| Compound | Space group | experimental value | Theory | Remark | Formation energy from the elements [eV atom⁻¹] |
|---|---|---|---|---|---|
| GdB₅C | P4mm, tetragonal | - | PBE | - | -0.25 |
| AlYO₃ | R3̄c, rhombohedral | AlYO3 (perovskite, Pnma): formation enthalpy -1813.4 kJ/mol (298 K) | PBEsol | - | -3.45 |
| MoNbN₂ | P3m1, trigonal | - | PBEsol | doubtful: it includes the strain energy of another functional's geometry | -0.63 |
| inverse spinel Cd2SnO4 | Imma | - | PBE | - | -1.32 |
| Nb₂TaC₃ | Immm, orthorhombic | - | r2SCAN | - | -0.71 |
| ZnCd₅S₅Se | P2, monoclinic | - | PET-OMAD-S (machine-learned potential) | - | -0.65 |
| HfZrN2 | Fdd2 | - | MACE-MPA-0 (machine-learned potential) | - | -1.74 |
| ordered Zr₀.₅Ti₀.₅Si | Pmmn, orthorhombic | - | LDA | - | -0.65 |
| V₂PbBaO₆ | P6̄m2, hexagonal | - | PBE | - | -2.19 |
| ordered In₀.₂₅Ga₀.₇₅As | Amm2, orthorhombic | - | PBE+D3 | - | -0.31 |
| MoSiC2 | P3m1 | - | PBE | doubtful: it includes the strain energy of another functional's geometry | 0.20 |
| GaAlLu₂O₆ | Cm, monoclinic | - | PBEsol | - | -2.87 |
| Hg₈SSe₃Te₄ | C2/m, monoclinic | - | optB88-vdW | - | -0.03 |
| Sn₂Si₂CGe₃ | R3m, rhombohedral | - | PBEsol | - | 0.49 |
| FeCr₃Ag₄O₈ | R3̄m, rhombohedral | - | PBE+U | - | -1.44 |
| Co₃Fe₄Mn | Pm, monoclinic | - | PET-OMat-S (machine-learned potential) | - | 0.00 |